Relaxed structures from a DFT study of ZrCp(NMe2)3 adsorbed on α-cristobalite SiO2(101) with 4.9 F per nm²

They can include metastable forms and reference structures, such as a clean host or a free molecule. Learned potentials proposed many of the starting structures, and made any amorphous part.

A slab (C11F8H31N3O56Si32Zr), relaxed in r2SCAN+rVV10 with the first 40 atoms held:
142
Lattice="12.8567 0 0 -2.0524 12.6918 0 0 0 32" pbc="T T F"
H 7.08 2.814 5
H 3.353 5.987 5
H -0.375 9.16 5
H 8.755 12.333 5
H 1.73 0.184 5.474
H 10.859 3.357 5.474
H 7.132 6.53 5.474
H 3.405 9.703 5.474
O 5.86 1.102 6.332
O 2.133 4.275 6.332
O 11.262 7.448 6.332
O 7.535 10.621 6.332
Si 6.589 2.542 6.355
Si 2.862 5.715 6.355
Si -0.866 8.888 6.355
Si 8.264 12.061 6.355
Si 2.254 0.294 6.843
O 9.267 0.518 6.773
Si 11.383 3.467 6.843
O 5.539 3.691 6.773
Si 7.656 6.64 6.843
O 1.812 6.864 6.773
Si 3.929 9.813 6.843
O 10.941 10.037 6.773
O 0 2.816 6.898
O 9.129 5.989 6.898
O 5.402 9.162 6.898
O 1.675 12.335 6.898
Si 5.232 0.017 7.345
O 2.383 1.84 7.29
Si 1.505 3.19 7.345
O 11.512 5.013 7.29
Si 10.634 6.363 7.345
O 7.785 8.186 7.29
Si 6.907 9.536 7.345
O 4.058 11.358 7.29
O 7.806 2.577 7.414
O 4.078 5.75 7.414
O 0.351 8.923 7.414
O 9.48 12.096 7.414
Si 9.104 1.718 7.846
Si 5.376 4.892 7.846
Si 1.649 8.065 7.845
Si 10.778 11.237 7.845
O 10.407 2.675 7.865
O 6.68 5.846 7.865
O 2.953 9.02 7.866
O -0.775 12.192 7.865
O 5.254 0.646 8.834
O 1.54 3.834 8.826
O 10.653 6.986 8.837
O 6.95 10.165 8.831
O 8.907 1.126 9.332
O 5.174 4.301 9.332
O 1.448 7.472 9.331
O 10.576 10.639 9.329
Si 4.693 0.378 10.323
O 0.222 2.12 10.274
Si 0.966 3.555 10.307
O 9.334 5.302 10.342
Si 10.093 6.728 10.329
O 5.621 8.468 10.304
Si 6.371 9.899 10.311
O 1.884 11.641 10.32
O 3.659 1.546 10.733
O -0.079 4.714 10.714
O 9.061 7.899 10.733
O 5.331 11.07 10.688
Si 9.504 1.288 10.827
Si 5.769 4.464 10.828
Si 2.047 7.631 10.824
Si -1.681 10.807 10.822
O 10.98 0.641 10.908
O 7.233 3.794 10.916
O 3.518 6.973 10.908
O -0.215 10.137 10.91
O 9.641 2.845 11.233
O 5.922 6.02 11.233
O 2.191 9.187 11.235
O -1.526 12.365 11.214
Si 12.498 1.012 11.29
Si 8.742 4.173 11.327
Si 5.029 7.354 11.306
Si 1.295 10.519 11.313
O 5.904 0.404 11.386
O 2.167 3.586 11.382
O 11.308 6.76 11.39
O 7.569 9.934 11.392
O 8.511 0.512 11.827
Si 3.479 2.75 11.795
O 4.769 3.708 11.837
Si -0.241 5.91 11.788
O 1.057 6.859 11.831
Si 8.886 9.101 11.799
O 10.181 10.052 11.837
Si 5.166 12.252 11.778
F -0.252 1.603 12.742
F 8.788 4.722 12.8
F 5.085 7.933 12.768
F 1.346 11.082 12.782
F 3.266 2.164 13.232
F -0.441 5.308 13.221
F 8.68 8.508 13.236
F 4.958 11.599 13.187
H 8.504 12.118 13.254
H 6.319 1.838 13.611
H 10.188 1.876 13.868
C 8.537 11.926 14.34
H 4.663 0.228 14.544
H 8.207 10.9 14.502
C 6.67 2.025 14.641
H 7.735 2.269 14.584
H 9.597 11.992 14.638
H 6.306 9.757 14.847
C 10.288 1.518 14.906
H 6.145 2.928 14.992
N 9.771 0.17 15.072
H 11.357 1.572 15.158
C 5.018 0.568 15.53
N 6.426 0.892 15.511
H 9.76 2.223 15.553
H 3.83 10.435 15.567
H 4.413 1.447 15.798
C 6.012 10.119 15.821
C 4.701 10.467 16.204
H 2.753 12.475 16.255
Zr 6.05 12.672 16.31
C 6.865 10.332 16.93
H 7.933 10.167 16.951
C 4.738 10.899 17.551
N 8.568 1.358 17.773
H 10.494 0.528 17.926
H 6.756 2.393 17.904
C 6.078 10.811 18.003
H 3.898 11.247 18.135
C 9.85 1.251 18.438
H 10.381 2.215 18.443
C 7.709 2.316 18.43
H 8.171 3.315 18.454
H 6.434 11.073 18.988
H 9.751 0.93 19.487
H 7.502 2.037 19.476

A slab (C11F8H31N3O56Si32Zr), relaxed in r2SCAN+rVV10 with the first 40 atoms held:
142
Lattice="12.8567 0 0 -2.0524 12.6918 0 0 0 32" pbc="T T F"
H 7.08 2.814 5
H 3.353 5.987 5
H -0.375 9.16 5
H 8.755 12.333 5
H 1.73 0.184 5.474
H 10.859 3.357 5.474
H 7.132 6.53 5.474
H 3.405 9.703 5.474
O 5.86 1.102 6.332
O 2.133 4.275 6.332
O 11.262 7.448 6.332
O 7.535 10.621 6.332
Si 6.589 2.542 6.355
Si 2.862 5.715 6.355
Si -0.866 8.888 6.355
Si 8.264 12.061 6.355
Si 2.254 0.294 6.843
O 9.267 0.518 6.773
Si 11.383 3.467 6.843
O 5.539 3.691 6.773
Si 7.656 6.64 6.843
O 1.812 6.864 6.773
Si 3.929 9.813 6.843
O 10.941 10.037 6.773
O 0 2.816 6.898
O 9.129 5.989 6.898
O 5.402 9.162 6.898
O 1.675 12.335 6.898
Si 5.232 0.017 7.345
O 2.383 1.84 7.29
Si 1.505 3.19 7.345
O 11.512 5.013 7.29
Si 10.634 6.363 7.345
O 7.785 8.186 7.29
Si 6.907 9.536 7.345
O 4.058 11.358 7.29
O 7.806 2.577 7.414
O 4.078 5.75 7.414
O 0.351 8.923 7.414
O 9.48 12.096 7.414
Si 9.104 1.719 7.845
Si 5.377 4.891 7.847
Si 1.649 8.064 7.845
Si 10.778 11.238 7.845
O 10.409 2.672 7.866
O 6.68 5.847 7.865
O 2.953 9.019 7.865
O -0.774 12.192 7.866
O 5.257 0.646 8.834
O 1.532 3.815 8.835
O 10.67 7.004 8.828
O 6.944 10.16 8.834
O 8.898 1.13 9.331
O 5.18 4.3 9.336
O 1.446 7.47 9.33
O 10.569 10.649 9.331
Si 4.705 0.374 10.325
O 0.251 2.096 10.329
Si 0.98 3.538 10.325
O 9.366 5.264 10.256
Si 10.099 6.705 10.307
O 5.619 8.455 10.308
Si 6.377 9.884 10.318
O 1.913 11.629 10.329
O 3.66 1.531 10.736
O -0.072 4.69 10.734
O 9.046 7.853 10.726
O 5.338 11.052 10.711
Si 9.504 1.284 10.822
Si 5.783 4.457 10.83
Si 2.044 7.622 10.825
Si -1.682 10.788 10.824
O 10.976 0.628 10.892
O 7.254 3.802 10.914
O 3.514 6.961 10.906
O -0.206 10.137 10.881
O 9.646 2.837 11.245
O 5.917 6.011 11.245
O 2.19 9.175 11.242
Si 12.484 0.989 11.319
Si 8.77 4.185 11.297
Si 5.023 7.345 11.311
Si 1.298 10.51 11.31
O -1.546 12.337 11.262
O 5.924 0.419 11.381
O 2.196 3.59 11.384
O 11.301 6.732 11.383
O 7.583 9.905 11.389
O 8.525 0.497 11.829
Si 3.497 2.737 11.797
O 4.801 3.676 11.84
Si -0.244 5.896 11.795
O 1.051 6.85 11.829
Si 8.892 9.056 11.795
O 10.198 9.993 11.823
Si 5.171 12.247 11.784
F 8.85 4.832 12.725
F 12.517 1.566 12.783
F 5.07 7.925 12.771
F 1.322 11.071 12.779
F 3.281 2.15 13.234
F -0.441 5.307 13.233
F 8.697 8.46 13.23
F 4.941 11.632 13.204
H 8.521 11.703 13.492
H 7.27 2.254 13.67
H 9.923 1.824 13.808
H 6.729 10.076 14.29
C 7.902 2.42 14.532
C 9.294 2.197 14.6
C 8.667 11.882 14.575
H 2.698 12.417 14.584
H 11.196 0.164 14.69
H 5.464 1.338 14.669
H 9.379 11.119 14.926
C 5.145 0.488 15.271
C 6.91 10.454 15.307
N 7.425 11.812 15.301
C 7.474 2.893 15.795
H 7.611 9.761 15.796
H 5.956 10.394 15.841
H 4.299 0.819 15.894
C 9.73 2.527 15.901
H 6.46 3.141 16.07
N 4.177 12.661 16.074
Zr 8.236 0.491 16.232
H 3.392 10.693 16.196
H 10.742 2.449 16.272
C 8.604 2.958 16.643
C 3.706 11.524 16.847
H 4.484 11.155 17.519
H 2.834 11.796 17.464
H 8.606 3.273 17.676
H 8.314 11.586 17.995
N 8.616 0.02 18.203
H 6.907 1.104 18.773
C 7.7 12.03 18.78
C 7.769 0.601 19.224
H 10.387 0.019 19.37
H 7.378 11.226 19.46
H 8.306 1.338 19.841
H 5.325 12.523 19.906

A slab (C11F8H31N3O56Si32Zr), relaxed in r2SCAN+rVV10 with the first 40 atoms held:
142
Lattice="12.8567 0 0 -2.0524 12.6918 0 0 0 32" pbc="T T F"
H 7.08 2.814 5
H 3.353 5.987 5
H -0.375 9.16 5
H 8.755 12.333 5
H 1.73 0.184 5.474
H 10.859 3.357 5.474
H 7.132 6.53 5.474
H 3.405 9.703 5.474
O 5.86 1.102 6.332
O 2.133 4.275 6.332
O 11.262 7.448 6.332
O 7.535 10.621 6.332
Si 6.589 2.542 6.355
Si 2.862 5.715 6.355
Si -0.866 8.888 6.355
Si 8.264 12.061 6.355
Si 2.254 0.294 6.843
O 9.267 0.518 6.773
Si 11.383 3.467 6.843
O 5.539 3.691 6.773
Si 7.656 6.64 6.843
O 1.812 6.864 6.773
Si 3.929 9.813 6.843
O 10.941 10.037 6.773
O 0 2.816 6.898
O 9.129 5.989 6.898
O 5.402 9.162 6.898
O 1.675 12.335 6.898
Si 5.232 0.017 7.345
O 2.383 1.84 7.29
Si 1.505 3.19 7.345
O 11.512 5.013 7.29
Si 10.634 6.363 7.345
O 7.785 8.186 7.29
Si 6.907 9.536 7.345
O 4.058 11.358 7.29
O 7.806 2.577 7.414
O 4.078 5.75 7.414
O 0.351 8.923 7.414
O 9.48 12.096 7.414
Si 9.106 1.719 7.844
Si 5.376 4.891 7.848
Si 1.649 8.065 7.845
Si 10.778 11.237 7.845
O 10.407 2.676 7.865
O 6.68 5.846 7.865
O 2.953 9.019 7.866
O -0.775 12.192 7.865
O 5.257 0.645 8.835
O 1.53 3.838 8.823
O 10.653 6.989 8.836
O 6.944 10.161 8.833
O 8.918 1.12 9.329
O 5.175 4.302 9.336
O 1.445 7.475 9.332
O 10.58 10.639 9.329
Si 4.688 0.38 10.322
O 0.207 2.131 10.28
Si 0.956 3.564 10.303
O 9.325 5.312 10.338
Si 10.089 6.736 10.327
O 5.625 8.463 10.318
Si 6.37 9.896 10.315
O 1.883 11.64 10.314
O 3.651 1.545 10.728
O -0.089 4.724 10.709
O 9.062 7.913 10.73
O 5.324 11.065 10.692
Si 9.505 1.29 10.826
Si 5.76 4.458 10.838
Si 2.044 7.633 10.826
Si -1.679 10.813 10.822
O 10.977 0.639 10.938
O 7.23 3.797 10.923
O 3.513 6.974 10.906
O -0.216 10.142 10.921
O 9.637 2.85 11.223
O 5.912 6.014 11.247
O 2.189 9.189 11.238
O -1.52 12.373 11.205
Si 12.5 1.017 11.298
Si 8.74 4.18 11.322
Si 5.023 7.35 11.316
Si 1.297 10.523 11.315
O 5.896 0.4 11.393
O 2.163 3.6 11.367
O 11.301 6.767 11.393
O 7.569 9.945 11.393
O 8.501 0.518 11.817
Si 3.462 2.748 11.792
O 4.758 3.696 11.839
Si -0.247 5.917 11.788
O 1.052 6.864 11.832
Si 8.886 9.111 11.8
O 10.177 10.069 11.839
Si 5.161 12.249 11.777
F -0.238 1.596 12.754
F 8.805 4.725 12.797
F 5.068 7.927 12.778
F 1.36 11.096 12.779
F 3.194 2.151 13.214
F -0.449 5.31 13.218
F 8.687 8.517 13.236
F 4.969 11.614 13.197
H 7.377 2.267 13.394
H 7.984 12.021 13.615
H 10.24 1.817 13.763
H 5.307 0.695 14.078
C 6.805 2.326 14.308
C 5.726 1.492 14.671
C 7.875 11.988 14.713
C 10.217 1.665 14.855
H 7.216 11.154 14.955
H 8.872 11.771 15.126
N 9.399 0.536 15.232
H 11.26 1.544 15.182
H 9.846 2.593 15.303
C 7.044 3.22 15.378
H 7.808 3.984 15.41
H 3.702 10.227 15.482
H 2.846 11.772 15.56
C 5.281 1.884 15.957
C 3.497 11.102 16.119
Zr 7.66 0.91 16.278
C 6.095 2.95 16.393
H 4.471 1.432 16.51
N 4.718 11.763 16.509
H 5.818 9.966 16.732
H 2.939 10.737 16.995
H 6.022 3.462 17.341
C 5.552 10.87 17.3
H 6.484 11.361 17.597
H 10.414 1.58 17.727
N 8.374 1.388 18.162
H 5.043 10.545 18.22
C 9.721 1.73 18.556
H 9.804 2.779 18.884
H 6.432 1.257 18.956
C 7.443 1.551 19.256
H 10.064 1.106 19.396
H 7.396 2.592 19.616
H 7.721 0.923 20.117

A slab (C11F8H31N3O56Si32Zr), relaxed in r2SCAN+rVV10 with the first 40 atoms held:
142
Lattice="12.8567 0 0 -2.0524 12.6918 0 0 0 32" pbc="T T F"
H 7.08 2.814 5
H 3.353 5.987 5
H -0.375 9.16 5
H 8.755 12.333 5
H 1.73 0.184 5.474
H 10.859 3.357 5.474
H 7.132 6.53 5.474
H 3.405 9.703 5.474
O 5.86 1.102 6.332
O 2.133 4.275 6.332
O 11.262 7.448 6.332
O 7.535 10.621 6.332
Si 6.589 2.542 6.355
Si 2.862 5.715 6.355
Si -0.866 8.888 6.355
Si 8.264 12.061 6.355
Si 2.254 0.294 6.843
O 9.267 0.518 6.773
Si 11.383 3.467 6.843
O 5.539 3.691 6.773
Si 7.656 6.64 6.843
O 1.812 6.864 6.773
Si 3.929 9.813 6.843
O 10.941 10.037 6.773
O 0 2.816 6.898
O 9.129 5.989 6.898
O 5.402 9.162 6.898
O 1.675 12.335 6.898
Si 5.232 0.017 7.345
O 2.383 1.84 7.29
Si 1.505 3.19 7.345
O 11.512 5.013 7.29
Si 10.634 6.363 7.345
O 7.785 8.186 7.29
Si 6.907 9.536 7.345
O 4.058 11.358 7.29
O 7.806 2.577 7.414
O 4.078 5.75 7.414
O 0.351 8.923 7.414
O 9.48 12.096 7.414
Si 9.104 1.719 7.843
Si 5.376 4.891 7.846
Si 1.649 8.065 7.845
Si 10.778 11.238 7.844
O 10.409 2.673 7.866
O 6.68 5.846 7.866
O 2.953 9.02 7.866
O -0.774 12.193 7.866
O 5.264 0.646 8.834
O 1.535 3.817 8.835
O 10.663 6.99 8.834
O 6.937 10.161 8.836
O 8.902 1.123 9.326
O 5.173 4.294 9.331
O 1.45 7.468 9.329
O 10.573 10.641 9.325
Si 4.724 0.352 10.325
O 0.276 2.071 10.308
Si 0.993 3.521 10.325
O 9.387 5.249 10.3
Si 10.111 6.695 10.322
O 5.666 8.424 10.315
Si 6.401 9.864 10.33
O 1.946 11.601 10.315
O 9.051 7.83 10.748
Si 9.523 1.264 10.811
O 3.669 1.493 10.753
Si 5.79 4.431 10.82
O -0.064 4.659 10.756
Si 2.066 7.606 10.818
Si -1.662 10.76 10.812
O 5.342 11.004 10.758
O 10.998 0.612 10.865
O 7.262 3.772 10.873
O 3.538 6.948 10.877
O -0.181 10.121 10.85
O 9.658 2.812 11.25
Si 12.506 0.965 11.297
Si 8.767 4.15 11.3
O 5.931 5.98 11.253
Si 5.045 7.319 11.307
O 2.209 9.155 11.252
Si 1.318 10.492 11.298
O -1.529 12.31 11.257
O 5.946 0.395 11.377
O 2.211 3.564 11.382
O 11.331 6.728 11.379
O 7.619 9.905 11.385
O 8.554 0.465 11.815
Si 3.51 2.71 11.803
O 4.816 3.645 11.833
Si -0.222 5.883 11.799
O 1.085 6.821 11.823
Si 8.912 9.043 11.814
O 10.24 9.945 11.809
Si 5.19 12.229 11.796
F 12.541 1.547 12.759
F 8.79 4.738 12.758
F 5.068 7.895 12.769
F 1.326 11.068 12.762
F 3.292 2.136 13.245
F -0.421 5.32 13.247
F 8.705 8.441 13.242
F 4.975 11.677 13.248
H 8.464 12.292 13.332
H 8.75 1.971 13.953
H 10.844 3.257 13.989
C 8.725 11.7 14.196
H 10.958 11.719 14.195
C 10.032 11.407 14.655
H 0.737 1.205 14.96
C 8.824 1.877 15.049
H 6.728 11.156 15.022
C 10.834 3.164 15.085
C 7.805 11.112 15.094
H 8.35 0.932 15.333
H 11.865 3.201 15.436
N 10.193 1.937 15.507
H 8.221 2.689 15.482
H 10.308 4.047 15.475
C 9.916 10.629 15.831
H 1.94 0.48 16.044
C 1.131 1.225 15.978
H 1.59 2.214 16.125
C 8.543 10.452 16.103
Zr 11.073 0.311 16.414
H 10.739 10.249 16.419
H 8.123 9.905 16.934
N 0.085 0.988 16.951
H 8.76 1.766 17.925
N 10.097 0.181 18.222
C 0.597 1.094 18.301
H 1.4 0.365 18.493
H 1.02 2.092 18.486
C 8.957 0.969 18.642
H 8.048 0.356 18.738
H 9.214 11.246 18.865
H 12.657 0.928 19.027
C 8.339 11.825 19.174
H 7.498 11.124 19.297
H 9.137 1.435 19.622
H 8.562 12.242 20.168

A slab (C11F8H31N3O56Si32Zr), relaxed in r2SCAN+rVV10 with the first 40 atoms held:
142
Lattice="12.8567 0 0 -2.0524 12.6918 0 0 0 32" pbc="T T F"
H 7.08 2.814 5
H 3.353 5.987 5
H -0.375 9.16 5
H 8.755 12.333 5
H 1.73 0.184 5.474
H 10.859 3.357 5.474
H 7.132 6.53 5.474
H 3.405 9.703 5.474
O 5.86 1.102 6.332
O 2.133 4.275 6.332
O 11.262 7.448 6.332
O 7.535 10.621 6.332
Si 6.589 2.542 6.355
Si 2.862 5.715 6.355
Si -0.866 8.888 6.355
Si 8.264 12.061 6.355
Si 2.254 0.294 6.843
O 9.267 0.518 6.773
Si 11.383 3.467 6.843
O 5.539 3.691 6.773
Si 7.656 6.64 6.843
O 1.812 6.864 6.773
Si 3.929 9.813 6.843
O 10.941 10.037 6.773
O 0 2.816 6.898
O 9.129 5.989 6.898
O 5.402 9.162 6.898
O 1.675 12.335 6.898
Si 5.232 0.017 7.345
O 2.383 1.84 7.29
Si 1.505 3.19 7.345
O 11.512 5.013 7.29
Si 10.634 6.363 7.345
O 7.785 8.186 7.29
Si 6.907 9.536 7.345
O 4.058 11.358 7.29
O 7.806 2.577 7.414
O 4.078 5.75 7.414
O 0.351 8.923 7.414
O 9.48 12.096 7.414
Si 5.375 4.89 7.845
Si 1.649 8.065 7.843
Si 10.779 11.238 7.844
Si 9.103 1.718 7.852
O 10.41 2.67 7.864
O 6.678 5.847 7.867
O 2.953 9.019 7.867
O -0.774 12.193 7.867
O 5.256 0.658 8.822
O 1.547 3.811 8.837
O 10.687 7.009 8.827
O 6.913 10.163 8.838
O 8.902 1.139 9.342
O 5.159 4.292 9.328
O 1.45 7.471 9.33
O 10.59 10.642 9.331
O 9.472 5.175 10.201
Si 4.796 0.368 10.338
O 0.355 2.038 10.343
Si 1.038 3.499 10.333
Si 10.147 6.637 10.301
Si 6.416 9.879 10.349
O 5.694 8.429 10.363
O 2.055 11.597 10.381
O 11.03 0.621 10.818
Si 9.536 1.247 10.83
O 3.7 1.474 10.778
O 7.306 3.788 10.773
Si 5.829 4.417 10.795
O -0.036 4.618 10.773
O 3.558 6.931 10.845
Si 2.084 7.59 10.811
O 9.068 7.744 10.772
O -0.125 10.149 10.824
Si -1.622 10.749 10.809
O 5.383 10.992 10.859
O 5.961 5.965 11.239
O 6.06 0.496 11.315
Si 12.52 0.95 11.307
O 9.679 2.794 11.291
Si 8.799 4.136 11.252
Si 5.059 7.291 11.3
O 2.233 9.129 11.275
O 7.693 9.89 11.344
Si 1.372 10.486 11.318
O -1.528 12.285 11.301
O 2.27 3.577 11.374
O 11.359 6.688 11.37
O 8.639 0.395 11.843
Si 3.561 2.713 11.796
O 4.877 3.632 11.833
Si -0.192 5.853 11.796
O 1.114 6.791 11.82
Si 8.959 9 11.776
O 10.302 9.886 11.802
Si 5.198 12.245 11.896
F 8.833 4.924 12.618
F 12.503 1.525 12.775
F 5.05 7.795 12.795
F 1.334 11.023 12.798
F 8.718 8.481 13.241
F 3.34 2.165 13.255
F -0.391 5.304 13.253
H 6.054 10.053 13.412
N 4.753 11.711 13.423
F 7.665 2.741 13.477
H 5.532 0.655 13.791
C 5.404 10.6 14.094
C 3.939 12.516 14.323
H 9.896 1.737 14.47
H 10.374 6.18 14.54
H 4.661 9.897 14.484
H 4.916 3.227 14.728
H 9.42 0.069 14.787
H 8.635 6.134 14.796
H 3.141 11.905 14.76
H 6.018 10.947 14.935
H 6.072 5.636 14.969
H 6.602 0.24 15.135
C 9.593 5.869 15.246
C 9.715 1.008 15.275
Zr 8.04 3.214 15.374
N 9.676 4.451 15.534
C 5.52 3.558 15.558
H 11.786 4.378 15.556
C 6.142 4.826 15.682
H 10.683 0.855 15.771
N 8.7 1.484 16.204
C 10.928 4.138 16.196
H 9.715 6.472 16.16
H 10.98 3.08 16.453
C 5.869 2.791 16.687
H 5.567 1.772 16.878
C 6.864 4.844 16.9
H 6.131 12.268 16.945
H 11.042 4.714 17.127
C 8.485 0.574 17.297
H 7.454 5.666 17.277
C 6.709 3.582 17.513
H 9.4 0.441 17.892
H 7.704 0.948 17.959
H 7.155 3.276 18.448

A slab (C11F8H31N3O56Si32Zr), relaxed in r2SCAN+rVV10 with the first 40 atoms held:
142
Lattice="12.8567 0 0 -2.0524 12.6918 0 0 0 32" pbc="T T F"
H 7.08 2.814 5
H 3.353 5.987 5
H -0.375 9.16 5
H 8.755 12.333 5
H 1.73 0.184 5.474
H 10.859 3.357 5.474
H 7.132 6.53 5.474
H 3.405 9.703 5.474
O 5.86 1.102 6.332
O 2.133 4.275 6.332
O 11.262 7.448 6.332
O 7.535 10.621 6.332
Si 6.589 2.542 6.355
Si 2.862 5.715 6.355
Si -0.866 8.888 6.355
Si 8.264 12.061 6.355
Si 2.254 0.294 6.843
O 9.267 0.518 6.773
Si 11.383 3.467 6.843
O 5.539 3.691 6.773
Si 7.656 6.64 6.843
O 1.812 6.864 6.773
Si 3.929 9.813 6.843
O 10.941 10.037 6.773
O 0 2.816 6.898
O 9.129 5.989 6.898
O 5.402 9.162 6.898
O 1.675 12.335 6.898
Si 5.232 0.017 7.345
O 2.383 1.84 7.29
Si 1.505 3.19 7.345
O 11.512 5.013 7.29
Si 10.634 6.363 7.345
O 7.785 8.186 7.29
Si 6.907 9.536 7.345
O 4.058 11.358 7.29
O 7.806 2.577 7.414
O 4.078 5.75 7.414
O 0.351 8.923 7.414
O 9.48 12.096 7.414
Si 9.104 1.72 7.842
Si 5.376 4.892 7.841
Si 1.653 8.062 7.848
Si 10.779 11.238 7.843
O 10.408 2.674 7.866
O 6.682 5.844 7.864
O 2.949 9.026 7.863
O -0.775 12.193 7.866
O 5.269 0.655 8.828
O 1.533 3.826 8.831
O 10.668 6.995 8.834
O 6.91 10.153 8.842
O 8.906 1.131 9.33
O 5.173 4.268 9.311
O 1.484 7.451 9.331
O 10.576 10.648 9.331
Si 4.697 0.42 10.315
O 0.219 2.153 10.336
Si 0.983 3.579 10.324
O 9.365 5.318 10.344
Si 10.118 6.747 10.329
Si 6.36 9.899 10.343
O 1.886 11.685 10.331
O 5.59 8.492 10.392
O 3.663 1.592 10.697
O -0.047 4.75 10.732
O 9.081 7.914 10.733
Si 9.522 1.304 10.813
O 7.274 3.765 10.849
Si 5.808 4.451 10.786
Si 2.104 7.636 10.819
Si -1.669 10.82 10.817
O 5.346 11.093 10.758
O 10.983 0.625 10.892
O -0.203 10.155 10.897
O 3.566 6.994 10.951
O 5.992 6.005 11.149
O 9.692 2.86 11.216
O 2.215 9.214 11.169
O -1.512 12.379 11.213
Si 12.491 1.01 11.302
Si 8.764 4.171 11.295
Si 1.31 10.531 11.29
O 5.91 0.458 11.382
O 2.192 3.614 11.388
O 11.331 6.788 11.393
Si 5.093 7.327 11.428
O 7.601 9.97 11.38
O 8.524 0.57 11.84
Si 3.511 2.787 11.783
O 4.84 3.684 11.817
Si -0.204 5.957 11.794
O 1.081 6.916 11.838
Si 8.901 9.12 11.79
O 10.201 10.068 11.842
Si 5.172 12.316 11.791
F 12.526 1.545 12.784
F 8.756 4.702 12.78
F 1.374 11.05 12.778
H 3.933 9.378 12.908
N 5.281 7.763 13.039
F 3.311 2.104 13.188
F -0.41 5.363 13.235
F 8.706 8.533 13.233
F 4.961 11.774 13.252
H 6.692 6.279 13.535
C 4.383 8.726 13.656
F 3.27 4.815 13.905
H 6.148 2.491 14.025
C 6.017 6.98 14.023
H 3.575 8.225 14.206
H 0.69 3.036 14.357
H 4.933 9.362 14.355
H 5.793 4.11 14.64
H 6.625 7.647 14.642
H 5.335 6.423 14.677
C 5.984 3.07 14.946
H 5.149 0.536 15.13
C 1.072 3.066 15.365
H 6.922 3.079 15.517
H 2.02 1.073 15.604
N 4.878 2.539 15.728
Zr 3.431 3.966 15.687
C 5.075 1.146 16.043
C 1.771 2.036 16.025
H 0.523 5.121 16.018
C 0.993 4.174 16.244
H 2.678 6.735 16.27
H 4.247 0.766 16.64
H 6.003 0.994 16.611
H 4.169 7.587 16.679
N 4.286 5.48 16.787
C 3.548 6.715 16.935
C 2.127 2.504 17.315
H 6.147 6.266 17.393
C 1.637 3.822 17.455
H 5.984 4.503 17.523
C 5.452 5.448 17.639
H 3.186 6.862 17.965
H 2.68 1.956 18.063
H 1.75 4.454 18.322
H 5.187 5.56 18.701

A slab (C11F8H31N3O56Si32Zr), relaxed in r2SCAN+rVV10 with the first 40 atoms held:
142
Lattice="12.8567 0 0 -2.0524 12.6918 0 0 0 32" pbc="T T F"
H 7.08 2.814 5
H 3.353 5.987 5
H -0.375 9.16 5
H 8.755 12.333 5
H 1.73 0.184 5.474
H 10.859 3.357 5.474
H 7.132 6.53 5.474
H 3.405 9.703 5.474
O 5.86 1.102 6.332
O 2.133 4.275 6.332
O 11.262 7.448 6.332
O 7.535 10.621 6.332
Si 6.589 2.542 6.355
Si 2.862 5.715 6.355
Si -0.866 8.888 6.355
Si 8.264 12.061 6.355
Si 2.254 0.294 6.843
O 9.267 0.518 6.773
Si 11.383 3.467 6.843
O 5.539 3.691 6.773
Si 7.656 6.64 6.843
O 1.812 6.864 6.773
Si 3.929 9.813 6.843
O 10.941 10.037 6.773
O 0 2.816 6.898
O 9.129 5.989 6.898
O 5.402 9.162 6.898
O 1.675 12.335 6.898
Si 5.232 0.017 7.345
O 2.383 1.84 7.29
Si 1.505 3.19 7.345
O 11.512 5.013 7.29
Si 10.634 6.363 7.345
O 7.785 8.186 7.29
Si 6.907 9.536 7.345
O 4.058 11.358 7.29
O 7.806 2.577 7.414
O 4.078 5.75 7.414
O 0.351 8.923 7.414
O 9.48 12.096 7.414
Si 9.105 1.72 7.842
Si 5.375 4.889 7.841
Si 1.654 8.064 7.847
Si 10.779 11.238 7.845
O 10.408 2.674 7.866
O 6.68 5.843 7.863
O 2.949 9.029 7.862
O -0.774 12.193 7.867
O 5.244 0.657 8.831
O 1.552 3.824 8.828
O 10.661 7.003 8.831
O 6.908 10.15 8.843
O 8.913 1.131 9.332
O 5.172 4.245 9.303
O 1.489 7.468 9.333
O 10.578 10.654 9.336
Si 4.69 0.428 10.328
O 0.228 2.143 10.318
Si 0.974 3.578 10.309
O 9.304 5.334 10.3
Si 10.079 6.751 10.313
Si 6.347 9.925 10.345
O 5.54 8.541 10.416
O 1.892 11.686 10.361
O 3.658 1.598 10.739
O -0.078 4.747 10.664
O 9.056 7.928 10.718
O 5.357 11.143 10.742
Si 9.523 1.328 10.815
Si 5.786 4.466 10.781
Si 2.089 7.636 10.832
Si -1.676 10.822 10.826
O 10.983 0.65 10.916
O 7.244 3.767 10.893
O -0.207 10.163 10.913
O 3.55 6.994 10.97
O 5.981 6.03 11.079
O 9.686 2.891 11.191
O 2.199 9.207 11.22
O -1.526 12.379 11.234
Si 12.496 1.024 11.312
Si 8.744 4.191 11.283
Si 1.305 10.534 11.319
O 5.914 0.49 11.379
O 2.163 3.629 11.396
O 11.279 6.76 11.394
Si 5.083 7.338 11.423
O 7.587 9.983 11.386
Si -0.241 5.932 11.747
O 8.523 0.609 11.85
Si 3.49 2.811 11.799
O 4.788 3.758 11.831
O 1.03 6.902 11.802
Si 8.883 9.124 11.787
O 10.191 10.061 11.844
Si 5.176 12.351 11.79
F 12.555 1.59 12.781
F 8.79 4.744 12.759
F 1.359 11.066 12.803
N 5.353 7.71 13.036
H 4.09 9.398 12.984
F 3.292 2.222 13.242
F -0.437 5.278 13.164
F 8.687 8.525 13.227
F 4.962 11.799 13.245
H 6.643 6.101 13.466
H -0.057 8.647 13.551
C 4.62 8.774 13.705
F 2.683 5.955 14.014
C 5.973 6.788 13.978
H 1.54 8.521 14.307
H 5.306 9.42 14.263
H 3.886 8.361 14.409
H 5.217 6.213 14.522
H 10.892 7.433 14.548
C 0.463 8.59 14.52
H 1.066 3.249 14.62
H 6.572 7.356 14.697
H 0.304 9.546 15.038
N 0.004 7.46 15.31
C 11.432 7.505 15.504
C 0.993 3.755 15.572
H 11.751 4.47 15.591
Zr 1.603 6.24 15.639
H 11.124 8.451 15.973
C -0.15 4.399 16.086
H 11.102 6.688 16.143
H 3.054 3.553 16.391
C 2.045 3.924 16.505
H 4.33 5.985 16.718
N 2.833 7.465 16.745
H 4.936 7.633 16.896
H 1.543 9.085 17.072
H 3.267 9.502 17.093
C 4.115 6.956 17.177
C 0.19 4.969 17.337
C 2.53 8.733 17.371
C 1.546 4.668 17.602
H -0.465 5.544 17.975
H 4.158 6.824 18.27
H 2.103 4.97 18.476
H 2.544 8.657 18.469
